[r²SCAN+D3(BJ)] CdO4Rb2Zr (I-4, #82): volume = 19.5 A^3/atom